Simulation summary

Calculations on Rh3P3I5Cl [P31m] with rVV10 yield a mixing enthalpy with respect to P3m1 RhPCl2 and P3m1 RhPI2 of 10.38 meV per atom.